Q: What does MS1 give for ZrNbAlC (No. 186)?
A: The density of states within about 0.4 eV of the Fermi level is 0.328 states/eV per atom.

Q: What does PBEsol give for TaW₂MoP₄ (No. 187)?
A: The lowest optical phonon at the zone centre (negative if imaginary) is 98.38 cm⁻¹.

Q: What does PBEsol give for Ir substituting for Si in 2H-SiC (P63mc) (6.25% Ir) (remark: doubtful)?
A: The net spin moment of the cell is 0.483 μB and the largest spin moment on one atom is 0.107 μB.

Q: What does r2SCAN give for a Mo(Pb) center in α-PbO (1 in 16)?
A: The net spin moment of the cell is 2 μB and the largest spin moment on one atom is 1.149 μB.